{"compound": "Mo4P3As5", "space_group": "Cm, no. 8", "system": "germanium substitutional on arsenic (Ge_As) (site 3 of 5), 1 in 15", "method": "v2-sregTM", "density of electronic states g(E) within roughly 0.4 eV on either side of the Fermi level [states/eV per atom]": 0.336}
{"compound": "Sr5Ga2Al3Sn", "space_group": "P-6m2, no. 187", "method": "DFT (PBEsol)", "density of electronic states g(E) within roughly 0.4 eV on either side of the Fermi level [states/eV per atom]": 0.385}
{"compound": "CaRh3Sn2", "space_group": "P6mm, no. 183", "system": "lanthanum substitutional on calcium (La_Ca), 1 in 6", "method": "r2SCAN meta-GGA", "a-axis lattice constant [Å]": 5.786, "unit-cell parameter c [Å]": 4.135, "avg. dopant–NN distance (6 neighbors) [Å]": 3.023, "ΔV/V (per-atom volumes) [%]": 0.337}
{"compound": "IrTe5", "space_group": "C2/m, no. 12", "method": "r2SCAN meta-GGA", "density of electronic states g(E) within roughly 0.2 eV on either side of the Fermi level [states/eV per atom]": 0.460}
{"compound": "BaLaAgS3", "space_group": "Cmcm, no. 63", "system": "bismuth substitutional on sulfur (Bi_S) (5-fold site), 1 in 18", "method": "optB88-vdW", "remark": "doubtful: it includes the strain energy of another functional's geometry", "energy of substitution [eV]": 3.53}
{"compound": "Mg2Cd2Se3Te", "space_group": "C2", "system": "Cu substituting for Cd, 1 in 8", "method": "r2SCAN meta-GGA", "net spin magnetic moment per cell [μ_B]": 1, "largest on-site spin moment [μ_B]": 0.348}
{"compound": "RhGaSe3", "system": "Sn substituting for Ga in a sheet, 1 in 4", "method": "DFT (PBEsol)", "remark": "doubtful", "WF [eV]": 5.12}
{"compound": "Y2LuScO6", "space_group": "P-6m2, no. 187", "system": "nitrogen substitutional on oxygen (N_O) (next to 3 Lu), 1 in 18", "method": "r2SCAN+rVV10", "remark": "doubtful: it includes the strain energy of another functional's geometry", "energy of substitution [eV]": 5.36}